Simulation summary

Calculations on Cl-substituted 2H-MoSe₂ (P63/mmc, 1% of Se replaced, N_Cl = 3.2×10²⁰ cm⁻³) (bulk layered material, dopants in the neutral charge state, periodically repeated, pristine-host r2SCAN+rVV10 cell, 3m point symmetry at the dopant site, without SOC) with LAK on r2SCAN+rVV10 geometries (remark: not checked against measurements; another form is close in energy, and other methods may prefer it; its carriers are neither clearly free nor bound) yield an energy of the conduction valley at 0.25 along K→H above the CBM, undoped host of 0.172 eV, a shift on doping of the conduction valley located 0.25 of the way from K to H relative to the conduction band minimum of 0.038 eV, an energy depth of the K valence valley under the valence band edge, undoped host of 0.315 eV and a Δ(E_VBM − E_K) of the valence valley at K on doping of -0.005 eV.
Calculations on O-substituted 2H-MoSe₂ (P63/mmc, 2.08% of Se replaced, N_O = 6.7×10²⁰ cm⁻³) (layered bulk, neutral dopants in a periodic supercell, undoped r2SCAN+rVV10 lattice parameters, without SOC) with TASK on r2SCAN+rVV10 geometries (remark: not checked against measurements) yield an energy of the conduction valley at 0.25 along K→H above the CBM, undoped host of 0.033 eV, a shift on doping of the conduction valley located 0.25 of the way from K to H relative to the conduction band minimum of -0.085 eV, an energy depth of the K valence valley under the valence band edge, undoped host of 0.329 eV and a Δ(E_VBM − E_K) of the valence valley at K on doping of 0.065 eV.